Compound	Symmetry	Case	Method	Remark	Result
BaCaBi₃	Pnna	-	PBEsol, harmonic	-	minimum PBEsol ω_opt at Γ (< 0 if imaginary) 20 cm^-1; PBEsol maximum zone-center phonon frequency without the nonanalytic term 179 cm^-1; minimum phonon wavenumber over wave vectors that double the unit cell (DFT-PBEsol, negative when imaginary) 17 cm^-1; PBEsol frequency of the most unstable phonon mode (negative, or 0 if no mode is unstable) 0 cm^-1; maximum phonon frequency (PBEsol) 179 cm^-1; centroid of the PBEsol phonon density of states 79 cm^-1
ZrIr₇	Fm3̄m	-	r2SCAN	-	shear modulus G 202 GPa; Young's modulus of elasticity 503 GPa
PrSbO₄	P2₁/c	-	G0W0@r2SCAN	4f levels left out	calculated Eg^QP (G₀W₀) 4.60 eV
ZrTa₃N₆	P2₁/m	-	r2SCAN	-	shear modulus G 150 GPa; Young's modulus of elasticity 386 GPa
MnGe2	I4/mcm	dilute Ni solute	r2SCAN	-	nickel heat of solution -0.64 eV; E_sol(Ni) at the solubility limit 0.05 eV; change in supercell volume due to one Ni atom 2.1 Å³
La5Pb3	P63/mcm	(10-12) surface	r2SCAN	-	surface energy σ 0.8 J m⁻²
La₂CCl	R3̄m	-	r2SCAN	-	shear modulus G 34 GPa; Young's modulus of elasticity 88 GPa
NiB₄	R3̄m	(112̄3) surface, spin polarisation off	r2SCAN+rVV10	-	surface energy σ 2.5 J m⁻²
SrZrGeO5	C2/c	-	HSE06	-	calculated smallest direct gap 5.50 eV; calculated energy gap including spin-orbit interaction 5.50 eV; density 4.86 g/cm3; formation energy with respect to competing phases -10 meV atom⁻¹
PrAsO	Imm2	-	r2SCAN	-	formation enthalpy -2.4 eV per atom
Ba₂Bi₂O₅	P2₁/c	-	r2SCAN	-	formation enthalpy -2.1 eV per atom
YMoN₂	P2/c	-	r2SCAN	-	cell volume per atom 12 A^3/atom
Ba₂PbSb₂O₈	R3̄m	-	r2SCAN	-	cell volume per atom 17 A^3/atom
Sc₄AsSe₂	Cmcm	-	r2SCAN	-	bulk modulus 86 GPa
PbTi₂SnO₆	Amm2	neutral vacant oxygen site, at the O-rich extreme	r2SCAN+U	-	ΔEf 5.4 eV
ordered CdSe₀.₈S₀.₂	Cmc2₁	-	G0W0 with spin-orbit coupling	-	calculated energy band gap 1.8 eV
RuW₁₇Se₃₆	Amm2	-	HSE06+D3	-	magnetic moment per atom 0.0 Bohr magnetons per atom
Sc₃CO₂	C2/m	(021) surface	r2SCAN	-	WF 2.4 eV
BiZnVO₅	P2₁/c	-	r2SCAN+U	-	energy to create one oxygen vacancy on a crystal facet 3.98 eV
Ta₄CoBe	P4/mcc	(001) surface, spin polarisation off	r2SCAN	-	WF 4.5 eV
MgCl₂·2H₂O	C2/m	-	HSE06	-	calculated energy band gap 7.0 eV
Ti₃SnO₈	Immm	iron substituting for tin	the study of a defect (r2SCAN, against HSE06's band edges)	-	formation energy of the defect with the Fermi level at mid-gap, under growth conditions that favour it 0.30 eV; E_form (lowest-energy defect site, midgap EF, growth conditions favouring the defect) 0.30 eV
La₄Mg	I4/mmm	-	r2SCAN+rVV10	-	density 5.51 g/cm3; formation energy with respect to competing phases -5 meV atom⁻¹; crystal binding energy relative to isolated atoms 3.80 eV per atom; DOS at EF 0.85 per eV per atom
Cu₅Au	Cmmm	(131) surface	the study of adsorption in HSE06 (starting from r2SCAN's structures)	-	ΔE_H* (HSE06) -0.29 eV; ΔE_S* (HSE06) -1.02 eV; ΔΔE_ads(H − S) from HSE06 hybrid DFT 0.73 eV